When the (310) face of tetragonal TaV$_{7}$O (I$\bar{4}$m2, #119) is calculated with DFT (PBEsol) (remark: perhaps lowered by a distortion), the surface energy γ is 3.15 J/m2. When the (110) face of monoclinic TiSnF$_{6}$ (Cc, #9) is calculated with r2SCAN meta-GGA (remark: may be polar), the surface energy γ is 0.27 J/m2. When Zn2BeS3 (P-4m2) (bands: hse06, direction: fastest, kelvin: 300, field: 100, length: 50) is calculated with ensemble Monte Carlo (on r2SCAN's valleys corrected by HSE06), the μ$_{e}$ along the field (Monte Carlo) is 320 cm2/V·s. We ran DFT (PBEsol) on the (112) face of tetragonal Ta$_{5}$VRe$_{4}$ (P4/mmm, #123) and found that its surface energy γ is 3.46 J/m2.